Calculated properties

PBEsol+DMFT gives tetragonal CoLaGe (P4/nmm) a largest screened d-shell local moment in the paramagnetic phase of 0.637 μ_B, a highest instantaneous on-site magnetic moment of the d electrons of 1.539 μ_B and an effective mass enhancement of 2.183.
DFT-r2SCAN gives rhombohedral AgMgBr3 (R-3) (on the lattice of MgAgCl3) a mean nearest-neighbour distance of 2.537 Å and an average distance from the Br site to its 3 nearest neighbors of 2.563 Å.
DFT-r2SCAN predicts that orthorhombic ordered Al0.5Ga0.5O (Imm2) has a static dielectric constant κ of 10.0.
MACE-MPA-0 (machine-learned potential) gives rhombohedral Mg2SrAs2O8 (R-3) a bulk modulus K of 60 GPa.